DFT results

CaMg5(CO3)(PO4)3(OH) (#2) by r2SCAN+rVV10 -> first-order pressure coefficient of the electronic gap 66.5 meV/GPa, computed change in band gap per unit volumetric strain -6.25 eV, computed direct-gap volume deformation potential a_V -6.03 eV, modulus of hydrostatic compression 94.0 GPa
La2AuGa (#11) by DFT-r2SCAN -> nearest-neighbour bond length d(Au–Ga) 2.91 Å, nearest-neighbour bond length d(La–Au) 3.18 Å
Y2ZnGa (#123) by DFT-r2SCAN -> elastic tensor component C11 104 GPa, elastic tensor component C12 49.3 GPa, elastic tensor component C13 50.4 GPa, elastic tensor component C33 110 GPa, elastic tensor component C44 58.7 GPa, elastic tensor component C66 56.2 GPa
MgZr3Co2 (P4/mmm) by DFT-r2SCAN -> magnitude of C_Q(Co) 2.66 MHz, highest Co NQR frequency 0.570 MHz